Computed values

* phosphosilicate glass (P/Si molar ratio 0.125, simulated as Si32P4O74), reaction P-O + CH3OH → P-OCH3 + H-O of one molecule with one P-O bond, at one 1.59 Å bond picked for a low product, with the attacked P bonded to 4 O, and the leaving O to 2 P at an angle of 132° to the bond, with the molecule beside it, before it reacts: r2SCAN+rVV10 (remark: the glass is a bond-switching model) Bader charge on P at the site of attack 3.76 e, Bader charge on the leaving O atom -1.56 e, AIM charge on the oxygen atom from the reactant molecule -1.21 e, Bader charge on the transferred H atom 0.64 e